DFT results

La8Ge5As (I-4), neutral Ge vacancy (V_Ge) (site 1 of 2), 28-atom supercell, referenced to the pure elements; r2SCAN; defect formation enthalpy ΔHf: 2.99 eV
Cd2HgZn3Se6 (P3m1); PET-OMat-S (machine-learned potential); bulk modulus: 48 GPa
CaAgZn4 (F-43m), Sr substituting for Ca, 1 in 4; r2SCAN+SOC; average DOS within approximately ±0.4 eV of the Fermi level: 0.373 states/eV per atom
BaCaCdAsBi (Cmc21); PBEsol (remark: doubtful: the gap is so narrow that the bands may be inverted); hole effective mass mh* harmonically averaged over directions: 0.086 m0
Pt12Ni3Cu (P4/mmm), Ag substituting for Pt (site 3 of 5), 8.33% Ag; AM05; average DOS within approximately ±0.4 eV of the Fermi level: 1.304 states/eV per atom; spin polarisation in the vicinity of the Fermi level: -22.50 %; maximum spin magnetic moment on a single atom: 0.663 μ_B
Ti4Al (Imma); HSE06; average DOS within approximately ±0.2 eV of the Fermi level: 0.627 states/eV per atom
ScZr2Zn5 (I4/mmm), (100) surface, 11.1 Å film; HISS; calculated band gap: 0.00 eV
MgCu2SiS2Se2 (Fmm2), (1 1 0) surface, 11.0 Å thick layer; PBEsol; surface formation energy: 0.66 J m⁻²
CaZrAsPO8 (Cm); r2SCAN; bulk modulus: 65 GPa
Mn3B2 (P4/mbm), neutral Mn vacancy (V_Mn) (4-fold site), 40-atom supercell; r2SCAN; average DOS within approximately ±0.4 eV of the Fermi level: 0.529 states/eV per atom; spin polarisation in the vicinity of the Fermi level: 30.01 %; cell spin magnetic moment: 43.01 μ_B; maximum spin magnetic moment on a single atom: 2.368 μ_B
YNiSiN (P4/nmm); MACE-MPA-0 (machine-learned potential); bulk modulus: 112 GPa
FeIr3 (P4/mmm), Ir-site Lu (Lu_Ir) (site 1 of 2), sublattice concentration 1/24; r2SCAN; energy of substitution: -0.46 eV